We ran PBEsol on HSE06 geometries on Si_C–N_C in 4H-SiC (4H polytype, charge 0, spin 1/2, on the hexagonal site of C and the quasi-cubic site of C, about Cs symmetry, nucleus: Si with 2 C at 1.87 Å, 1 N at 1.91 Å and 1 Si at 2.17 Å, with the most spin) (remark: this charge is never the stable one; the isotropic part lacks core polarization) and found that its isotropic HFCC of ²⁹Si is -81.5 MHz and its silicon-29 dipolar hyperfine coupling constant (A∥ − A_iso)/2 is -12.1 MHz.